Calculated properties

* F12 K4 Mg3 Ni1 (Im-3m, no. 229): DFT-PBEsol magnetic moment per atom 0.10 μ_B/atom
* nickel phosphorus trisulfide (NiPS3), nanosheet: DFT-PBE (remark: not the ground state) magnetic moment per atom 0.39 μ_B/atom